- alpha-GeSe, Ba(Ge): DD-RSH-CAM only stable charge 0.00 e
- BiSbTe3 in P2/m, no. 10, La(Sb), an ordered alloy: r2SCAN+rVV10 with HSE06 band edges (remark: this method missed its lab check) only stable charge 0.00 e
- zinc-blende GaSb in F-43m, Gd on Ga's site: hybrid DFT (HSE06) only stable charge 0.00 e
- inverse spinel Zn2SnO4 in P4122, no. 91, Si(Sn): r2SCAN with HSE06 band edges (remark: a further charge may be stable) only stable charge 0.00 e